Computed values

1. monoclinic HfO2 [P21/c], Os on Hf's site, net spin 1 μB at charge -1 and 0 μB at charge -2: HISS mass-weighted displacement ΔQ between charge states -1 and -2 3.12 amu^½ Å, max. atomic displacement, -1/-2 0.17 Å
2. beta-Si₃N₄, Rh in an interstitial position, spin state with total moment 2 μB for defect charge +1 and 1 μB for defect charge 0: DD-r²SCAN mass-weighted displacement ΔQ between charge states +1 and 0 3.70 amu^½ Å, max. atomic displacement, +1/0 0.34 Å
3. 4H-SiC [P6₃mc], carbon–silicon divacancy, hk pair with h on the Si sublattice and k on the C sublattice, net magnetic moment 1 μB when the charge is +1 and 2 μB when it is 0: DFT-r2SCAN (remark: the spin is unsure; may be a broken-symmetry spin state) mass-weighted displacement ΔQ between charge states +1 and 0 0.66 amu^½ Å, max. atomic displacement, +1/0 0.06 Å